wz-GaN:Sr,Hf with 8.33% Sr and 8.33% Hf as percentages of all cation sites (stress-free, one quasi-random Ga40Sr4Hf4N48 cell, uniform polarization reversal through the layered hexagonal structure) was studied in r²SCAN+rVV10, where its transition-state cell volume normalized per cation site equals 23.94 Å³, its axial ratio c/a at the transition state equals 1.386 and its calculated energy gap (at the transition state) equals 1.46 eV.

Within r²SCAN+rVV10, AlN (wurtzite), Y content 16.7% of all cation sites, Y in alternate (0001) layers only (stress-free, Al40Y8N48 cell, uniform polarization reversal through the layered hexagonal structure) is found to have a transition-state cell volume normalized per cation site of 21.98 Å³, an axial ratio c/a at the transition state of 1.280 and a calculated energy gap (at the transition state) of 2.52 eV.

Within r²SCAN+rVV10, silicon-doped wurtzite Zn0.67Mg0.33O (4.17% of the cation sites) with 4.17% compensating cation vacancies (stress-free, one quasi-random Zn28Mg16Si2O48 cell) is found to have a cell volume divided by the number of cation sites of 23.19 Å³, a ratio of the c to the a lattice parameter of 1.584 and an average internal parameter u of 0.3896.

Within r²SCAN+rVV10, wurtzite BeO doped with 4.17% Zn on the cation sites (stress-free, one quasi-random Be46Zn2O48 cell, lowest unconstrained path found for polarization reversal in 48 formula units) is found to have a transition-state cell volume normalized per cation site of 14.27 Å³, an axial ratio c/a at the transition state of 1.645 and a calculated energy gap (at the transition state) of 7.09 eV.

polar orthorhombic (Pca21) Hf0.5Zr0.5O2 ((011) film at -2% biaxial strain, one quasi-random Hf16Zr16O64 cell, uniform polarization reversal through the tetragonal structure) was studied in r²SCAN+rVV10, where its transition-state cell volume normalized per cation site equals 32.94 Å³ and its calculated energy gap (at the transition state) equals 4.79 eV.

Within r²SCAN+rVV10, the polar Pca2₁ phase of Hf0.5Zr0.5O2 with 6.25 cat.% Ho and compensating vacancies on 1.56% of O sites (stress-free, one quasi-random Hf15Zr15Ho2O63 cell, uniform polarization reversal with oxygen crossing the cation planes, through Pbcm) (remark: 4f levels left out) is found to have a transition-state cell volume normalized per cation site of 33.12 Å³ and a calculated energy gap (at the transition state) of 3.80 eV.

Pca2₁ Hf0.5Zr0.5O2 with 12.5% Ti on the cation sites ((111) film at 0% biaxial strain, one quasi-random Hf14Zr14Ti4O64 cell, lowest unconstrained path found for polarization reversal in 32 formula units) was studied in r²SCAN+rVV10, where its transition-state cell volume normalized per cation site equals 33.34 Å³ and its calculated energy gap (at the transition state) equals 3.68 eV.

AlN in the NaCl (B1) structure containing 12.5% gallium and 12.5% lutetium on the metal sites (stress-free, one quasi-random Al36Ga6Lu6N48 cell) was studied in r²SCAN+rVV10, where its cell volume divided by the number of cation sites equals 18.16 Å³.

Within r²SCAN+rVV10, HfO2 + 6.25 at.% Gd (cation basis), orthorhombic Pbca, antipolar, with 1.56% of O sites empty to balance the dopant charge (clamped to the polar phase's (111) plane at 0% biaxial strain, in its own lowest orientation, one quasi-random Hf30Gd2O63 cell) is found to have a cell volume divided by the number of cation sites of 33.47 Å³ and a half the trace of the in-plane stress tensor (tensile positive) of 0.5 GPa.

wz-AlN:B,Y with 8.33% B and 8.33% Y as percentages of all cation sites (stress-free, one quasi-random Al40B4Y4N48 cell, lowest unconstrained path found for polarization reversal in 48 formula units) was studied in r²SCAN+rVV10, where its transition-state cell volume normalized per cation site equals 21.38 Å³, its axial ratio c/a at the transition state equals 1.601 and its calculated energy gap (at the transition state) equals 3.33 eV.

Within r²SCAN+rVV10, Zn,W-codoped polar orthorhombic ZrO2 (Pca2₁) with 6.25% Zn and 6.25% W on the cation sites (stress-free, one quasi-random Zr28Zn2W2O64 cell, uniform polarization reversal with the polar and spacer layers swapping roles) (remark: the band's highest image may be no saddle; another path to the same state is lower) is found to have a transition-state cell volume normalized per cation site of 36.23 Å³ and a calculated energy gap (at the transition state) of 3.09 eV.

Within r²SCAN+rVV10, polar orthorhombic (Pca21) ZrO2 with Ba on 3.12% of the cation sites and Ta on 6.25% of the cation sites (stress-free, one quasi-random Zr29Ta2BaO64 cell, lowest unconstrained path found for polarization reversal in 32 formula units) is found to have a transition-state cell volume normalized per cation site of 34.43 Å³ and a calculated energy gap (at the transition state) of 4.28 eV.

cubic zinc-blende ZnS with 4.17% of the cations substituted by Cd (stress-free, one quasi-random Zn46Cd2S48 cell) was studied in r²SCAN+rVV10, where its cell volume divided by the number of cation sites equals 39.11 Å³.

wz-AlN:Sr,Si with 4.17% Sr and 4.17% Si as percentages of all cation sites (stress-free, one quasi-random Al44Sr2Si2N48 cell, uniform polarization reversal through the layered hexagonal structure) was studied in r²SCAN+rVV10, where its transition-state cell volume normalized per cation site equals 20.14 Å³, its axial ratio c/a at the transition state equals 1.281 and its calculated energy gap (at the transition state) equals 3.40 eV.

the polar Pca2₁ phase of Hf0.5Zr0.5O2 with 12.5 cat.% Cr and compensating vacancies on 3.12% of O sites (stress-free, one quasi-random Hf14Zr14Cr4O62 cell, uniform polarization reversal with oxygen crossing the cation planes, through Pbcm) was studied in r²SCAN+rVV10, where its transition-state cell volume normalized per cation site equals 32.02 Å³ and its calculated energy gap (at the transition state) equals 1.82 eV.

Within r²SCAN+rVV10, Ca,Ta-codoped polar orthorhombic Hf0.5Zr0.5O2 (Pca2₁) with 3.12% Ca and 6.25% Ta on the cation sites (stress-free, one quasi-random Zr15Hf14Ta2CaO64 cell, uniform polarization reversal through the tetragonal structure) is found to have a transition-state cell volume normalized per cation site of 33.58 Å³ and a calculated energy gap (at the transition state) of 4.40 eV.

Within r²SCAN+rVV10, wz-AlN:Sr,Zr with 12.5% Sr and 12.5% Zr as percentages of all cation sites (stress-free, one quasi-random Al36Sr6Zr6N48 cell, lowest unconstrained path found for polarization reversal in 48 formula units) is found to have a transition-state cell volume normalized per cation site of 24.51 Å³, an axial ratio c/a at the transition state of 1.629 and a calculated energy gap (at the transition state) of 1.80 eV.

Within r²SCAN+rVV10, Hf0.5Zr0.5O2 + 3.12 at.% Zn (cation basis), orthorhombic Pbca, antipolar, with 1.56% of O sites empty to balance the dopant charge (clamped to the polar phase's (111) plane at +2% biaxial strain, in its own lowest orientation, one quasi-random Zr16Hf15ZnO63 cell) is found to have a cell volume divided by the number of cation sites of 34.22 Å³ and a half the trace of the in-plane stress tensor (tensile positive) of 8.4 GPa.

Within r²SCAN+rVV10, Ga/Y co-doped zinc-blende AlN (16.7% Ga and 16.7% Y, as fractions of cation sites) (stress-free, one quasi-random Al32Ga8Y8N48 cell) is found to have a cell volume divided by the number of cation sites of 23.20 Å³.

AlN in the NaCl (B1) structure containing 8.33% strontium and 8.33% hafnium on the metal sites (stress-free, one quasi-random Al40Sr4Hf4N48 cell) was studied in r²SCAN+rVV10, where its cell volume divided by the number of cation sites equals 18.97 Å³.

Within r²SCAN+rVV10, GaN in the NaCl (B1) structure containing 12.5% magnesium and 4.17% molybdenum on the metal sites (stress-free, one quasi-random Ga40Mg6Mo2N48 cell) is found to have a cell volume divided by the number of cation sites of 19.05 Å³.

layered hexagonal (held flat) GaN with Mg on 37.5% of the cation sites and W on 12.5% of the cation sites (stress-free, one quasi-random Ga24Mg18W6N48 cell) was studied in r²SCAN+rVV10 (remark: an electronic state is unsure), where its cell volume divided by the number of cation sites equals 23.14 Å³ and its ratio of the c to the a lattice parameter equals 1.310.

Y,P-codoped polar orthorhombic HfO2 (Pca2₁) with 6.25% Y and 6.25% P on the cation sites (stress-free, one quasi-random Hf28Y2P2O64 cell, lowest unconstrained path found for polarization reversal in 32 formula units) was studied in r²SCAN+rVV10, where its transition-state cell volume normalized per cation site equals 33.73 Å³ and its calculated energy gap (at the transition state) equals 4.38 eV.

wurtzite ZnS doped with 33.3% Mg on the cation sites (stress-free, one quasi-random Zn32Mg16S48 cell, uniform polarization reversal through the layered hexagonal structure) was studied in r²SCAN+rVV10, where its transition-state cell volume normalized per cation site equals 39.75 Å³, its axial ratio c/a at the transition state equals 1.375 and its calculated energy gap (at the transition state) equals 2.10 eV.